DFT (PBEsol) run on α-cristobalite SiO₂(101) slab bearing 4.9 single silanols (≡Si-OH) per square nanometer of surface, band of the symmetric C-H stretch of CH3 bonded to Hf (one mode per cell) at the reacting site after the step O-H* + Hf(MeCp)2Me(OMe) → O-Hf(MeCp)Me(OMe)* + MeCpH, computational cell 1.6 nm² in area (remark: the product may have lower forms) finished: mean bond distance of the stretching bonds = 1.107 Å